We ran scalar-relativistic MP2 on the isolated neutral Ca–Cr diatomic system (lowest electronic state found, relative to the separate atoms) (remark: not checked against measurements) and found that its V(r = 0.25 Å) is 5734.7 eV, its V(r = 0.3 Å) is 3742.1 eV, its V(r = 0.35 Å) is 2518.3 eV, its V(r = 0.4 Å) is 1751.0 eV, its V(r = 0.45 Å) is 1262.0 eV and its V(r = 0.5 Å) is 939.6 eV.
When the reaction Mo(CO)6 → Mo(CO)5* + CO at a full inhibitor layer of butanoic acid (bound by nPrCOOH + OH* → C4H7O2* + H2O; 3.4 per nm²) on a-SiO<sub>2</sub> with an OH site density of 4.1 sites/nm² (1.45 nm² cell) is calculated with r2SCAN+rVV10 (remark: one patch of a glass that a learned potential made; the slab has a lower form), the net Bader charge of the reacting O atom at the TS is -1.67 e, the net Bader charge of the reacting Mo atom at the TS is 1.41 e and the net Bader charge of the reacting C atom at the TS is 1.19 e.
When gaseous Ge(SiH3) (name: (silyl)germanium) is calculated with binary-encounter-Bethe (BEB) theory on Hartree-Fock orbitals with an ωB97M-V threshold (remark: not checked against measurements), the total EI cross section (50 eV) is 9.20 Å², the total EI cross section (70 eV) is 8.87 Å², the total EI cross section (100 eV) is 7.98 Å², the total EI cross section (200 eV) is 5.66 Å², the total EI cross section (500 eV) is 3.05 Å² and the total EI cross section (1000 eV) is 1.78 Å².
When the reaction Ti(CH3CH(CH3)O)3(NH)* → Ti(CH3CH(CH3)OH)(CH3CH(CH3)O)2N* on N/Ti-terminated TiN(100) is calculated with RPBE//rev-vdW-DF2 (remark: no saddle, and the path may rise further), the energy of the highest point on the proposed path relative to the adsorbed reactant is 1.41 eV.
We ran r2SCAN on a free-standing (100) slab, 2.41 nm thick, of cobalt monosilicide (CoSi) (No. 198) (44 atomic layers, both faces Co/Si-terminated and cut 0.87 Å above the next Co/Si layer, 300 K, current along the less conductive in-plane <100> axis) (remark: not checked against measurements; magnetic here, unlike the bulk, perhaps spuriously; functionals differ widely on its moments) and found that its conductance per unit width in the ballistic limit is 3.81 G₀/nm, its ballistic conductance per unit cross-sectional area is 0.123 ×10¹⁵ S/m², its Sharvin conductance per unit area relative to the bulk value is 1.86, its conductivity normalised by its bulk value at the same constant τ is 1.85 and its percentage of ballistic conductance carried by majority-spin electrons is 45 %.
We ran LDA on polar orthorhombic (Pca21) Hf0.5Zr0.5O2 with N on 6.25% of the anion sites and compensating vacancies on 3.12% of the O sites (stress-free, one quasi-random Hf16Zr16O58N4 cell, single domain, axis 1 the long one and 3 along the polarization as counted from fluorite) (remark: not checked against measurements; the polar phase is strongly distorted) and found that its e31 piezoelectric coefficient is 4.98 C m⁻², its e32 piezoelectric coefficient is -0.53 C m⁻², its e15 piezoelectric coefficient is 0.17 C m⁻² and its e24 piezoelectric coefficient is 1.42 C m⁻².
When the gas-phase dissociative ionization e⁻ + GeHEt3 → GeEt3 + H⁺ + 2 e⁻ is calculated with r2SCAN-D4//ωB97X-D3(BJ) (remark: not checked against measurements), the thermochemical threshold E<sub>th</sub>(0 K) is 17.09 eV.
We ran r2SCAN+rVV10 on the removal of one surface atom as InF3(g) on structurally rearranged OH-functionalized amorphous InGaZnO<sub>4</sub> that has adsorbed 5.2 HF molecules per square nanometer (1.16 nm² cell) (remark: not checked against measurements; a rebuilt layer, which a real surface needn't reach; an upper bound; one patch of a glass that a learned potential made) and found that its E<sub>rem</sub>, lowest value among the sites found, any ligands sourced from the surface is 4.86 eV.
When one NH3 molecule in hydrogenated amorphous carbon (a-C:H, 36 at.% H, C<sub>96</sub>H<sub>54</sub> cell) (at one cell's bottleneck, in a ring of 26 C atoms, centred 1.48 Å from the nearest atom of the undisturbed glass, closest contact N to H 1.78 Å) is calculated with rev-vdW-DF2 on r2SCAN+rVV10 geometries (remark: not checked against measurements; the glass is a bond-switching model; for the intact gas, which may also react with the glass), the bottleneck energy of the easiest permeation path through the glass, relative to the permeant in vacuum is 2.48 eV and the E<sub>TS</sub> − E<sub>min</sub> for diffusion (TS: highest point of the easiest path through the glass, min: lowest-energy site) is 2.93 eV.
When KC8 (Fddd) (r2SCAN structure, axes a < b < c) is calculated with HSE06, the Sharvin conductance per unit area through the (111) plane is 0.437 ×10¹⁵ S/m².
We ran HSE06 on r2SCAN+rVV10 geometries on a parallel-stacked PtSe<sub>2</sub> (top)/GaSe (bottom) bilayer in the AbbA CaB configuration (sites lettered from the bottom, anions in capitals, strained to a common lattice) (remark: not checked against measurements) and found that its VBM relative to the vacuum level above (at 0.21 of the way from Γ to K) is -5.918 eV, its layer-resolved VBM weight (layer 1, numbered bottom to top) is 46 %, its layer-resolved VBM weight (layer 2, numbered bottom to top) is 54 %, its E<sub>C</sub> − E<sub>vac</sub> (vacuum above, CBM at k = Γ + 0.48(M − Γ)) is -4.178 eV, its layer-projected weight of the conduction band minimum (CBM) on layer 1 from the bottom is 4 % and its layer-projected weight of the conduction band minimum (CBM) on layer 2 from the bottom is 96 %.
When the gas-phase dissociation AlMe2(CH2Ph)⁻ → AlMe2 + CH2Ph⁻ is calculated with ωB97M-V//ωB97X-D3(BJ) (remark: not checked against measurements), the ΔE of dissociation at 0 K is 2.36 eV.
We ran PBEsol on wurtzite AlN doped with 25% Sb on the cation sites (stress-free, one quasi-random Al36Sb12N48 cell) (remark: not checked against measurements) and found that its a is 3.254 angstrom and its c-axis lattice constant is 5.181 angstrom.
We ran r2SCAN+rVV10//rev-vdW-DF2 on H loss from CH<sub>3</sub>CH<sub>2</sub>CH<sub>2</sub>CH<sub>2</sub>* to give CH<sub>3</sub>CH<sub>2</sub>CH<sub>2</sub>CH* and H* on the Si-terminated (10-11) facet of hexagonal-phase MoSi<sub>2</sub> (remark: the same calculation in rev-vdW-DF2 missed its lab check) and found that its E<sub>a</sub> from the adsorbed reactant is 0.85 eV.
We ran r2SCAN+rVV10 on an originally bare m-HfO<sub>2</sub>(-111) slab with 10.7 S atoms/nm² substituted on O sites (1.31 nm² cell) (remark: a rebuilt layer, which a real surface needn't reach) and found that its mean QTAIM (Bader) atomic charge in the starting surface, surface Hf subsequently bonded to 3 added S is 2.69 e, its post-modification mean Bader charge of surface Hf bound to 3 added S is 2.50 e, its d<sub>bb</sub>(Hf–O), mean over intact back bonds, before modification, surface Hf bonded to 3 added S is 2.174 angstrom and its ⟨d(Hf–O)⟩ of the intact back bonds after modification for surface Hf bonded to 3 of the added S atoms is 2.108 angstrom.
We ran HSE06 at r2SCAN's lattice on the (N<sub>As</sub> + H<sub>i</sub>) complex in zinc-blende gallium arsenide (No. 216) (charge +1, C3v symmetry) and found that its length of the H–N bond at the defect center in a supercell of 64 lattice sites with single-k-point sampling is 1.023 angstrom.